Calculated properties

At the BEEF-vdW on rev-vdW-DF2 geometries level, an ordered monolayer of the sulfonic acid C4H10O3S (R-SO3H → RSO3* + ½ H2, R = butyl) on adsorbate-free Ir(111) surface (grafting density 3.93 molecules/nm², 1 per simulation cell) (remark: not checked against measurements) shows a work function of the surface without the monolayer of 5.71 eV.